Calculated properties

Task: estimate the HSE06 ΔSCF on r2SCAN+rVV10 geometries result for a surface O atom (bonded to Si, and to Al of the adsorbate; 0.4 Å below the adsorbate-free surface's top heavy atom) beside reacted AlMe3 (split into C2H6Al (on O) and CH3 (on Si)) on a-SiO2 with CH3 bonded to surface Si at 4.1 groups/nm² (adsorption density 0.69 nm⁻²) (remark: its lab check passed, but had no case like this; one small patch, and a learned potential made the glass; other products may be lower).
Answer: O 1s XPS peak position on a binding-energy scale zeroed at the adsorbate-free surface's vacuum level and calibrated with one measured line 536.25 eV and O 1s BE shift from the substrate signal -1.03 eV

Task: estimate the PBE0-D3(BJ) result for the gas-phase reaction Hf(NHEt)(NMe2)3 → Hf(NH2)(NMe2)3 + C2H4 (remark: not checked against measurements).
Answer: single-step enthalpy barrier at 298 K 267.3 kJ mol⁻¹ and activation entropy ΔS‡ at T = 298 K and p = 1 bar for a single step -6 J/(mol K)

Task: estimate the HSE06 result for Hf on the W site in tungsten trioxide (WO3) (space group P21/c, #14) (remark: spin-orbit coupling matters here, and is left out; less sure for a partly filled d or f shell; the host's gap is unsure).
Answer: double donor level (2+/1+) above Ev 0.77 eV and double donor level (2+/1+) below Ec 2.34 eV

Task: estimate the r2SCAN result for gallium nitride (GaN) (space group P63mc, #186) (hexagonal wurtzite, compressive loading parallel to [10-10], cell otherwise free to deform).
Answer: [-12-10] lateral strain at a longitudinal compressive strain of 12% 5.9 %, [-12-10] lateral strain at a longitudinal compressive strain of 14% 7.4 %, [-12-10] lateral strain at a longitudinal compressive strain of 16% 9.2 % and [-12-10] lateral strain at a longitudinal compressive strain of 17% 10.2 %

Q: What does r2SCAN+rVV10 give for the reaction Hf-O + H2O → Hf-OH + H-O of one molecule with one Hf-O bond in a-HfAl2O5 (at one 3.89 Å bond picked for a low transition state and for a low product, with the attacked Hf bonded to 6 O, and the leaving O to 1 Al and 2 Hf at angles of 64°, 67° and 134° to the bond, with the molecule beside it, before it reacts) (remark: a learned potential made the glass; other bonds change too)?
A: The QTAIM charge of the attacked Hf center is 2.63 e, the Bader effective charge of the departing O atom is -1.47 e, the net Bader charge on the reacting molecule's O is -1.38 e and the Bader charge q(H) of the transferred atom is 0.67 e.

Q: What does ωB97M-V/SMD//B3LYP-D4 give for H3PO4-assisted hydrolysis of the Si–N bond in the silicon nitride cluster model Si(NH2)3-NHSi(OH)3 in aqueous solution (explicit solvation by 3 further H2O, 1 mol dm⁻³ etchant, by an associative mechanism) (remark: this method missed its lab check)?
A: The electronic energy of the ninth intermediate relative to the separated reactants (adduct) is -124.2 kJ/mol, the electronic energy of the tenth transition state relative to the separated reactants (Si-N breaks) is -100.2 kJ/mol and the product complex (PC) electronic energy relative to infinitely separated reactants is -196.7 kJ mol⁻¹.

Task: estimate the ωB97X-D3(BJ) result for gaseous IrClBr3⁺ (singlet, cation of: tribromochloroiridium).
Answer: vibrational zero-point energy 0.106 eV, lowest harmonic wavenumber ν̃_min 50 cm⁻¹ and max. harmonic vib. freq. 461 cm⁻¹

Q: What does r2SCAN with HSE06 band edges give for As on the O site in rhombohedral barium titanate (space group R3m, #160) (under the most favourable growth conditions for the dopant, Δμ_As = -0.18 eV and Δμ_O = -4.18 eV relative to the elemental phases) (remark: not checked against measurements)?
A: The E_form (EF at midgap) is 2.77 eV.

Q: What does r2SCAN+rVV10 give for 1-hexene adsorbed on bare TiN(100) (1.16 nm² cell) (remark: not checked against measurements; crowded by its periodic images)?
A: The adsorption energy of the intact molecule, negative when bound is -0.86 eV.

Task: estimate the PBEsol ΔSCF on r2SCAN+rVV10 geometries result for a C atom (bonded to 3 H and C) of intact adsorbed EtI on uncovered (110) face of molybdenum (adsorption density 0.89 nm⁻²) (remark: not checked against measurements; at best metastable, as a reacted form is lower).
Answer: core-level C 1s binding-energy shift (relative to C bonded to 3 H and C in gaseous EtI, after adding the adsorbate-free surface's work function) -1.75 eV

Task: estimate the r2SCAN result for Mg on Zr's site at the I2 stacking fault on (0001) in Zr (space group P63/mmc) (remark: this method missed its lab check).
Answer: Δγ per 1% of sites (dilute random solution estimate) -6.6 mJ/m²

Task: estimate the rev-vdW-DF2 result for BHOC(CF3)(CHC(CF3)(O))/Rh(111) (remark: this method missed its lab check).
Answer: ΔE_form against gas-phase BH3, H2O, CH4, HF and H2 5.65 eV